First-principles data

| compound | space group | functional | remark | result |
|---|---|---|---|---|
| K4InBr5 | I4/m | r2SCAN+D3(BJ) | doubtful: it includes the strain energy of another functional's geometry | heat of formation -1.9 eV per atom |
| Sn₂TiTe₆ | P-31m, trigonal | PBEsol+DMFT | - | largest local d moment surviving at long times in the paramagnet 0.273 μB; maximum instantaneous local moment of a d shell 1.592 μB; mass enhancement m*/m 1.078 |